Task: estimate the PBEsol result for NbPSc(010) in Pnma (thickness t = 5.3 Å).
Answer: density of electronic states g(E) within roughly 0.2 eV on either side of the Fermi level 0.857 states/eV per atom

Q: What does PBEsol give for Ba2CaSr6(001) in C2/m (thickness t = 11.9 Å)?
A: The density of electronic states g(E) within roughly 0.2 eV on either side of the Fermi level is 1.554 states/eV per atom.

Q: What does PBEsol give for Ir2Ta(010) in Cmmm (thickness t = 6.0 Å)?
A: The density of electronic states g(E) within roughly 0.2 eV on either side of the Fermi level is 1.012 states/eV per atom.

Q: What does HISS give for CaPd2Sc2(100) in P4/mbm (thickness t = 3.9 Å)?
A: The density of electronic states g(E) within roughly 0.2 eV on either side of the Fermi level is 0.605 states/eV per atom.

Q: What does optB88-vdW give for Pd2Ta(001) in I4/mmm (thickness t = 4.2 Å)?
A: The density of electronic states g(E) within roughly 0.2 eV on either side of the Fermi level is 1.372 states/eV per atom.

Task: estimate the TM result for Ir4MgSc5 in P4/mmm.
Answer: density of electronic states g(E) within roughly 0.2 eV on either side of the Fermi level 0.330 states/eV per atom

Task: estimate the HSE06 result for the (11-20) surface of La2PdCuGe2 in P-6m2 (6.4 Å film).
Answer: density of electronic states g(E) within roughly 0.2 eV on either side of the Fermi level 0.574 states/eV per atom

Task: estimate the PBEsol result for Cu2Ni3(10-11) in R-3m (thickness t = 8.5 Å).
Answer: density of electronic states g(E) within roughly 0.2 eV on either side of the Fermi level 1.219 states/eV per atom, spin polarization P close to the Fermi level -67.98 % and maximum local spin moment 0.702 μ_B

Task: estimate the HSE06 result for the (110) surface of La2PdNiCu in P21/m (14.1 Å film).
Answer: density of electronic states g(E) within roughly 0.2 eV on either side of the Fermi level 0.554 states/eV per atom

Q: What does rev-vdW-DF2 give for In3Se(11-20) in R-3m (thickness t = 7.8 Å) (remark: doubtful)?
A: The density of electronic states g(E) within roughly 0.2 eV on either side of the Fermi level is 0.373 states/eV per atom.

Task: estimate the HSE12 result for AsS2Y3(11-20) in P-3m1 (thickness t = 5.9 Å).
Answer: density of electronic states g(E) within roughly 0.2 eV on either side of the Fermi level 0.254 states/eV per atom

Task: estimate the r2SCAN+D3(BJ) result for CaGePRh2(100) in I4mm (thickness t = 4.0 Å).
Answer: density of electronic states g(E) within roughly 0.2 eV on either side of the Fermi level 0.532 states/eV per atom